Task: estimate the rev-vdW-DF2 result for the band of the O-H stretch of OH bonded to Si (one mode per cell) at the reacting site after the step O-HfCl3* + H2 → O-HfHCl2* + HCl (earlier: HfCl4 binds at O-H and loses Cl as HCl) on α-cristobalite SiO2(101) slab bearing 4.9 single silanols (≡Si-OH) per square nanometer of surface (1.6 nm² cell) (remark: not checked against measurements; the product may have lower forms).
Answer: infrared band strength per cell for out-of-plane polarisation 53 km/mol

Q: What does DFT-HSE06 give for Mn_La in hexagonal lanthanum(III) oxide (No. 164) (charge +1, spin 3/2, about Cs symmetry, nucleus: La with 7 O at 2.37 to 2.70 Å, 3.91 Å from the atom with the most spin, mean of 2 alike) (remark: hardly checked against measurements for such a metal; this charge is never the stable one; the isotropic part lacks core polarization)?
A: The lanthanum-139 principal hyperfine constant closest to zero is -0.15 MHz, the intermediate-magnitude principal value of the HFC tensor A(¹³⁹La) is 0.27 MHz and the largest-magnitude principal value of the ¹³⁹La hyperfine tensor is 0.63 MHz.

Q: What does HISS give for Fe on Ga's site next to a vacancy of N in wurtzite GaN (P63mc) (net spin 5 μB at charge +3 and 4 μB at charge +2, in a metastable form at charge +3) (remark: such values missed their lab check)?
A: The vertical transition energy for radiative electron capture, initial charge state +3 is 3.50 eV and the vertical valence-band-to-defect transition energy, initial charge +3 is 0.56 eV.

Q: What does r2SCAN-D4/SMD//B3LYP-D4 give for Ge–O bond cleavage in Ge(OH)3-OSiH3 (a cluster model of SiGe oxide) by aqueous HF2⁻ (no further explicit waters, etchant at 1 mol/L, associative path) (remark: this method missed its lab check; the change with temperature is unreliable; with so few waters the barrier may be far off)?
A: The base-10 logarithm of the per-bond Eyring rate in s⁻¹ at 80 °C and an etchant concentration of 1 mol L⁻¹ is 8.8.

Task: estimate the ωB97M-V/SMD//B3LYP-D4 result for the aqueous cleavage of the Ge-O bond of Ge(OH)3-OGe(OH)3 (a cluster model of GeO2) by F⁻ (1 further explicit water, etchant at 1 mol/L, associative path) (remark: this method missed its lab check; with so few waters the separated reactants lie too high, so the etchant seems too reactive).
Answer: G(reactant complex) − G(separated reactants) at 25 °C -34.8 kJ/mol, Gibbs free energy of the first transition state (Ge-F bond formation) relative to the separated reactants at 25 °C -26.3 kJ/mol, G(adduct intermediate) − G(separated reactants) at 25 °C -46.0 kJ/mol, G(TS2) − G(separated reactants) for the Ge–O bond-breaking step at 25 °C 15.1 kJ/mol and G(product complex) − G(separated reactants) at 25 °C -38.2 kJ/mol

Q: What does transition-state theory on RPBE with r2SCAN+rVV10's prefactor give for a single Ag adatom at a type-A step edge (square microfacet) of Cu(111) (remark: the same calculation in r2SCAN+rVV10 missed its lab check on barriers)?
A: The interlayer mass-transport rate per path, hopping mechanism, downward, at 25 °C is 280000 s⁻¹, the interlayer mass-transport rate per path, hopping mechanism, downward, at 100 °C is 6.2e+06 s⁻¹, the interlayer mass-transport rate per path, hopping mechanism, downward, at 250 °C is 2.1e+08 s⁻¹ and the interlayer mass-transport rate per path, hopping mechanism, downward, at 400 °C is 1.5e+09 s⁻¹.

Q: What does PBEsol on HSE06 geometries give for a Si vacancy (charge -2; spin moment 2 μB; 5.3 Å into the 4H-SiC from the interface; nearest its centre are C at 2.0 Å, C at 2.1 Å and C at 2.1 Å) in a stack of SiO2 layer on the 4H-SiC(11-20) surface (remark: atoms' shifts narrowly missed their lab check; one small model of the interface)?
A: The defect-induced Si 2p BE shift without final-state effects (one atom 3.1 Å from the defect center, 3rd highest signed value of the 3 site types there) is -1.26 eV, the initial-state Si 2p BE shift due to the defect for the atom with the 2nd highest of 3 distinct values 3.1 Å from its center is -1.07 eV, the initial-state Si 2p binding-energy shift caused by the defect (mean over 5 atoms 3.1 Å from the defect's centre, the highest in value of 3 sorts there) is -0.85 eV and the defect-induced C 1s core-level binding-energy shift without final-state effects, for an individual atom 3.6 Å from the defect centre is -0.82 eV.

Task: estimate the LAK on r2SCAN geometries result for an O atom (bonded to 4 Zn; 2.77 Å from the defect) at an O vacancy holding two H (charge 0; as two H on metals; the missing O was bonded to 4 Zn; nearest metals Zn at 1.6 Å, Zn at 1.8 Å, Zn at 2.3 Å, Zn at 2.6 Å and Zn at 3.4 Å) in amorphous GaZnO_x (Ga/Zn = 1/2) (remark: such values missed their lab check; a learned potential made the glass).
Answer: ¹⁷O quadrupole coupling C_Q (eQV_zz/h) -2.85 MHz

Q: What does DFT-r2SCAN give for Zn substitution for Si at the (131) TB of C54 TiSi2 (substituting for Si 0.4 Å from the boundary plane, one solute atom per 0.73 nm², with a the shortest axis and c the longest) (remark: not checked against measurements)?
A: The E_seg relative to a substitutional site in bulk TiSi2 (negative if bound) is -0.46 eV.

Task: estimate the RPBE + transition-state theory with a kT/h prefactor result for a Si dangling bond (backed by two Si and one O) near the interface of HfSiO4 on Si(001) (0.6 Å into the Si from interface 2, the lower (001) face of Si against HfSiO4, total charge 0, reaction: Si-H + H′2 → Si-H′ + HH′) (remark: one path at one site in one model; the same calculation in HSE06 missed its lab check).
Answer: decadic logarithm of the forward rate constant in 1/s, corrected for zero-point energy, at 125 °C -10.5, decadic logarithm of the forward rate constant in 1/s, corrected for zero-point energy, at 400 °C -0.7, decadic logarithm of the ZPVE-corrected rate constant of the reverse reaction in s⁻¹ at 125 °C -12.2 and decadic logarithm of the ZPVE-corrected rate constant of the reverse reaction in s⁻¹ at 400 °C -1.7

Task: estimate the optB88-vdW//rev-vdW-DF2 result for SiH(CH3)3 adsorbed on Mo(110) already carrying 5.3 Br adatoms per square nanometre (1.12 nm² cell) (remark: the same calculation in rev-vdW-DF2 missed its lab check on clean surfaces; the layer rearranges into a higher form than its reference, and a lower one may exist; an adsorbed state may be short-lived; it may split as it lands; it binds differently on the clean surface).
Answer: change in adsorption energy relative to the clean surface (positive = weaker binding) -0.08 eV

Task: estimate the HISS result for a vacant Ga site with added H near the interface between amorphous HfO2 and the amorphous InGaZnO4 beneath it (1.0 Å into the amorphous InGaZnO4 from interface 1) (remark: one site in one model; includes a wider rearrangement of the stack; an unsure charge correction; a broken-symmetry spin state; its depth differs with its charge; not checked against measurements).
Answer: H binding energy at fixed charge state q = +1 (free-atom reference, positive = bound) 5.52 eV